monoclinic IrCuS2 in P2/m, monoclinic | DFT (r2SCAN) | energy above the convex hull: 87 meV per atom | E_coh: 4.58 eV atom⁻¹ | density: 7.91 g/cm^3 | formation energy per atom including spin-orbit coupling: -0.348 eV atom⁻¹
monoclinic PmTl3Se3 in P21/m, monoclinic | r2SCAN+rVV10 (remark: 4f levels left out) | energy above the convex hull: 12 meV per atom | density: 7.26 g/cm^3 | formation energy per atom including spin-orbit coupling: -1.037 eV atom⁻¹